Simulation summary

| Formula | Symmetry | Case | Method | Near-Fermi-level density of states (DOS, window half-width ≈ 0.4 eV) [states/eV per atom] |
|---|---|---|---|---|
| MoRu₄Al₃ | I4/mmm, No. 139 | point defect Cu_Ru, 1 out of 16 | hybrid DFT (HSE06) | 0.169 |
| 1T-TiSe₂ | P-3m1, No. 164 | point defect Cd_Ti, 1 out of 9 | r2SCAN+D3(BJ) | 0.292 |
| YAuSi | P31m, No. 157 | - | DFT (LDA) | 0.226 |
| Ti₃Se₄ | P6₃/m, No. 176 | point defect Mo_Ti, 1 out of 12 | GFN1-xTB (tight binding) | 2.613 |